| Compound | Case | Theory | Remark | Momentum-transfer cross section (at 100 eV) [Å²] | Momentum-transfer cross section (at 300 eV) [Å²] | Momentum-transfer cross section (at 1000 eV) [Å²] | Momentum-transfer cross section (at 3000 eV) [Å²] |
|---|---|---|---|---|---|---|---|
| isolated neutral Ti–Nb atom pair | lowest electronic state found, classical scattering by the repulsive part of the potential, by centre-of-mass energy | scalar-relativistic CCSD(T) | not checked against measurements; less sure, as one determinant describes the pair poorly | 3.75 | 2.40 | 1.32 | 0.657 |
| isolated neutral Al–Rh atom pair | lowest electronic state found, classical scattering by the repulsive part of the potential, by centre-of-mass energy | scalar-relativistic ωB97M-V | not checked against measurements | 3.56 | 2.18 | 1.09 | 0.521 |